Simulation summary

| crystal | case | theory | Mo–O(phosphoryl) bond length [Å] | length of the terminal Mo–oxo bond [Å] | shortest bond distance between molybdenum and an aqua ligand [Å] | longest Mo–water bond distance [Å] |
|---|---|---|---|---|---|---|
| aqueous [MoO(HPO4)(H2O)4] | distorted octahedral, singlet, ligand bound by 1 phosphoryl O, protonated at phosphoryl O; ligand, in any protonation state: phosphate | B3LYP-D4/C-PCM with no outer waters | 2.061 | 1.680 | 2.114 | 2.384 |